Q: What does HSE give for B on Ge's site next to a vacancy of Si in zinc-blende SiGe (F-43m) (an ordered alloy, charge 0, spin 1/2, about Cs symmetry, nucleus: Si with 4 Ge at 2.39 to 2.43 Å, 5.95 Å from the atom with the most spin, mean of 2 alike) (remark: the isotropic part lacks core polarization)?
A: The isotropic hyperfine interaction with the ²⁹Si nucleus is -19.7 MHz and the axial spin-dipolar term b of the ²⁹Si A-tensor (A∥ = a_iso + 2b) is -4.01 MHz.